{"formula": "DyPt2Si2", "sg": "P4/nmm", "xc": "r2SCAN", "elongation of the equilibrium shape": 1.07, "flatness of the equilibrium shape": 1, "share of the equilibrium shape on its main form of face [%]": 48, "mean surface energy of the equilibrium shape [J/m²]": 1.38, "formation energy of a 5 nm particle [eV per atom]": -0.988, "sphericity of the equilibrium shape": 0.95}
{"formula": "6H-barium ruthenium trioxide", "xc": "r2SCAN", "elongation of the equilibrium shape": 1.27, "flatness of the equilibrium shape": 1, "share of the equilibrium shape on its main form of face [%]": 71, "mean surface energy of the equilibrium shape [J/m²]": 1.08, "formation energy of a 5 nm particle [eV per atom]": -1.929, "sphericity of the equilibrium shape": 0.94}
{"formula": "La3Ga", "sg": "Pm-3m", "xc": "r2SCAN", "elongation of the equilibrium shape": 1, "flatness of the equilibrium shape": 1, "mean surface energy of the equilibrium shape [J/m²]": 0.785, "formation energy of a 5 nm particle [eV per atom]": -0.127, "sphericity of the equilibrium shape": 0.97}
{"formula": "Ca2 Cr1 Nb1 O6", "sg": "P21/c", "xc": "r2SCAN", "elongation of the equilibrium shape": 1.01, "flatness of the equilibrium shape": 1.02, "share of the equilibrium shape on its main form of face [%]": 24, "mean surface energy of the equilibrium shape [J/m²]": 1.48, "formation energy of a 5 nm particle [eV per atom]": -2.943, "sphericity of the equilibrium shape": 0.939}